{"compound": "CaBi2Se4", "space_group": "No. 63", "method": "r²SCAN+rVV10", "volume [Å³ per atom]": 28.1}
{"compound": "CaLaPd4Ga2", "space_group": "No. 187", "method": "DFT (r2SCAN)", "volume [Å³ per atom]": 20.0}
{"compound": "BaCoRuO6", "space_group": "No. 149", "method": "r²SCAN+U", "volume [Å³ per atom]": 13.9}
{"compound": "RbBaAs3", "space_group": "No. 12", "method": "r²SCAN+rVV10", "volume [Å³ per atom]": 33.1}
{"compound": "Mg4HfZn5", "space_group": "No. 123", "method": "DFT (r2SCAN)", "volume [Å³ per atom]": 17.3}
{"compound": "Zr3Ni2Pt2As4", "space_group": "Pm", "method": "DFT (r2SCAN)", "volume [Å³ per atom]": 17.2}
{"compound": "BaSrAgIn", "space_group": "Amm2", "method": "DFT (r2SCAN)", "volume [Å³ per atom]": 36.9}
{"compound": "Ti5VNi4", "space_group": "No. 51", "method": "DFT (r2SCAN)", "volume [Å³ per atom]": 13.7}
{"compound": "Pd3Cu2Au3", "space_group": "No. 71", "method": "DFT (r2SCAN)", "volume [Å³ per atom]": 15.0}
{"compound": "CdTcO4Br", "space_group": "No. 12", "method": "DFT (r2SCAN)", "volume [Å³ per atom]": 21.2}
{"compound": "MoFeP", "space_group": "P21/m", "method": "DFT (r2SCAN)", "volume [Å³ per atom]": 12.1}
{"compound": "K2CmF7", "space_group": "No. 15", "method": "DFT (r2SCAN)", "volume [Å³ per atom]": 14.8}